Simulation summary

According to GGA-PBEsol, tetragonal Mo1 S4 Sr1 in I4_1/amd has a calculated energy band gap of 0.90 eV.
According to vdW-DF-C09, tetragonal Au5 Ir3 in P4/mmm has an atomic volume of 16.0 Å^3/atom.
According to vdW-DF3-opt2, Bi3S4 in R-3m has an atomic volume of 26.0 Å^3/atom.
At the GGA-PBEsol level, orthorhombic Ni2 Se1 Te1 Y7 in Imm2 (ε_[001] = +0.5%, uniaxial) shows a strain-induced change in total energy of 0.147 meV per atom and a longitudinal stress in uniaxial tension (+) or compression (−) of 0.340 GPa.
At the MS-B86bl level, Ruddlesden–Popper Sr3V2O7 in I4/mmm shows a magnetic moment per atom of 0.17 μB/atom.
At the SevenNet-l3i5 (machine-learned potential) level, Mg2AgF5 in Cmcm (-1% biaxial strain in the (001) plane) shows a strain-induced change in total energy of 0.939 meV per atom and a mean in-plane normal stress in the tension-positive convention of -1.165 GPa.
According to PBEsol+DMFT, orthorhombic B4 Mn3 in Immm (external pressure of 8 GPa) has a maximum dynamically screened moment of a d shell in the paramagnetic state of 1.378 μ_B, a maximum instantaneous local moment of a d shell of 2.281 μ_B and a quasiparticle mass enhancement factor m*/m_b of 3.500.
At the SCAN+rVV10 level, BaSrNi2Zn2Ge4 in C222 (at 4 GPa) shows an average DOS within approximately ±0.2 eV of the Fermi level of 0.456 states/eV per atom.
At the HSE level, orthorhombic aluminum monoxide in Imm2 (at the lattice parameters of GaO) shows a mean nearest-neighbor separation of 1.838 Å and a mean bond length between the Al site and its 3 nearest neighbours of 1.853 Å.
At the PET-OMat-S (machine-learned potential) level, B5Al2Sb7 in I-4m2 (remark: without LO-TO splitting) shows a highest-frequency Γ mode without LO–TO splitting of 572 cm^-1.
At the rVV10 level, triclinic C10H6O2 in P-1 (external pressure of 0.5 GPa) shows a calculated energy band gap of 2.66 eV.
At the MACE-MPA-0 (machine-learned potential) level, trigonal Mg1 S3 Zn2 in P-3m1 shows a ΔE_f of -0.81 eV/atom.
At the GGA-PBEsol level, trigonal Cd1 Cr1 F6 Tl1 in P312 shows a reciprocal of the direction-averaged inverse hole effective mass of 3.979 m₀, a maximum site-projected spin moment of 2.800 μ_B, an E_MCA (positive: easy axis, negative: easy plane) of 0.005 meV per atom, a MAE density (easy axis if positive) of 0.044 MJ/m³ and an orbital contribution to the magnetic moment of the most magnetic element of -0.040 μ_B.
At the rev-vdW-DF2 level, monoclinic Pt3 S3 Se5 Sn1 in Pm ((001) biaxial strain, ε_∥ = +2%, ε_⊥ = 0) shows an average DOS within approximately ±0.4 eV of the Fermi level of 0.205 states/eV per atom, a strain-induced change in total energy of 10.11 meV per atom and a mean in-plane normal stress in the tension-positive convention of 3.736 GPa.
At the TASK level, trigonal Li1 Na1 S2 Zn1 in P3m1 shows a reciprocal of the direction-averaged inverse hole effective mass of 0.963 m₀.
According to SG4, rhombohedral Cl6 Pt1 Ra1 in R-3m ((0001) biaxial strain, ε_∥ = +1.5%, ε_⊥ = 0) has a median ħω of optical transitions of 6.071 eV, a strain-induced change in total energy of 0.537 meV per atom and a mean in-plane normal stress in the tension-positive convention of 0.350 GPa.
According to PET-OMat-S (machine-learned potential), tetragonal As2 Ce1 Co1 in P4/nmm has a G_VRH of 53.66 GPa, an isotropic Young's modulus in the Voigt–Reuss–Hill (VRH) scheme of 133.2 GPa, an elastic stiffness c11 of 159.4 GPa, an elastic stiffness c12 of 43.15 GPa, an elastic stiffness c13 of 64.34 GPa and an elastic stiffness c33 of 113.3 GPa.
According to optPBE-vdW, Y3MnAl3Pb2 in P-62m has an average DOS within approximately ±0.2 eV of the Fermi level of 0.673 states/eV per atom, a spin polarisation in the vicinity of the Fermi level of -64.13 % and a maximum site-projected spin moment of 1.801 μ_B.
According to MS2, AlGaB4 in Immm has an average DOS within approximately ±0.2 eV of the Fermi level of 0.134 states/eV per atom.
According to HSE, KBaTa2O6 in Fm-3m (remark: doubtful: it includes the strain energy of another functional's geometry) has a ΔE_f of -2.90 eV/atom.
According to EAM (force field), Zr2Pd7 in C2/m has an atomic volume of 16.9 Å^3/atom.
At the LAK level, trigonal C1 Cu1 Nb2 S2 in P3m1 shows an average DOS within approximately ±0.2 eV of the Fermi level of 0.259 states/eV per atom.
At the SevenNet-l3i5 (machine-learned potential) level, monoclinic Co3 Fe2 Ni3 in Pm shows an atomic volume of 10.6 Å^3/atom.
According to vdW-DF2, rhombohedral Ni9 Ti1 Y1 Zr1 in R3m (-1% (0001) biaxial strain) has an average DOS within approximately ±0.4 eV of the Fermi level of 1.071 states/eV per atom.
At the SevenNet-l3i5 (machine-learned potential) level, tetragonal Al2 Ga2 Yb1 in I4/mmm shows a bulk modulus K of 55 GPa.
At the BEEF-vdW level, monoclinic bismuth dioxide in C2/c shows a bulk modulus K of 49 GPa.
According to SCAN, tetragonal Ru3 Ti5 in P4/mmm (+1.6% (100) biaxial strain) has an average DOS within approximately ±0.2 eV of the Fermi level of 0.752 states/eV per atom.
At the MS-B86bl level, tetragonal Pb2 Se2 Te1 Zn1 in I-4m2 (remark: doubtful: so small a gap may close between the k-points) shows a calculated energy band gap of 0.04 eV.
At the GGA-PBEsol level, tetragonal Ag1 Ni1 Pt4 in P4/mmm (NM calculation) shows an atomic volume of 14.5 Å^3/atom.
At the HSE06+D3(BJ) level, trigonal ordered Hf0.75Zr0.25SSe in P-3m1 shows a calculated energy band gap of 0.88 eV.
According to HSE, monoclinic Br12 Os1 Te2 in C2/m has a maximum site-projected spin moment of 1.436 μ_B.
At the BEEF-vdW level, CoIn6 in P4/mmm (+2% uniaxial strain along [100], other dimensions held) shows an average DOS within approximately ±0.2 eV of the Fermi level of 0.635 states/eV per atom.